Simulation summary

TiSe2 (0001)/NaO (0001) junction by r2SCAN+rVV10 → shortest distance across 2.90 Å, interface dipole 1.89 eV
Co2MnSi (110)/MnO2 (110) junction by r2SCAN+rVV10 → shortest distance across 1.69 Å, interface dipole -2.29 eV
Al (100)/tetragonal BaTiO3 (100) junction by r2SCAN+rVV10 → shortest distance across 1.87 Å, interface dipole -0.0118 eV
Nb5B6 (010)/Sr3SiO5 (101) junction by r2SCAN+rVV10 → shortest distance across 1.94 Å, interface dipole 1.91 eV
Zr5Si3 (0001)/hexagonal CdS (10-10) junction by r2SCAN+rVV10 → shortest distance across 2.52 Å, interface dipole -1.66 eV
Fd-3m C(111) on R-3 MgTiO3(0001) by r2SCAN+rVV10 → shortest distance across 2.16 Å
P-62m Pt2Ge(10-10) on R-3m Bi2Te2S(0001) by r2SCAN+rVV10 → shortest distance across 2.61 Å, interface dipole 0.599 eV
Nb3Ge (100)/InPO4 (011) junction by r2SCAN+rVV10 → shortest distance across 2.12 Å, interface dipole -2.17 eV
TaN (10-10) (P-6m2)/Ba2BiSbO6 (11-20) junction by r2SCAN+rVV10 → shortest distance across 1.80 Å, interface dipole 1.76 eV
Sn (100)/InGaAs2 (100) [zincblende (110)] junction by r2SCAN+rVV10 → shortest distance across 2.72 Å, interface dipole -0.469 eV
Pm-3m MgAu(110) on R-3c InF3(01-12), fit 2 by r2SCAN+rVV10 → shortest distance across 1.92 Å, interface dipole -0.221 eV
Pd (100)/perovskite CaSnO3 (010) junction by r2SCAN+rVV10 → shortest distance across 2.08 Å, interface dipole 0.154 eV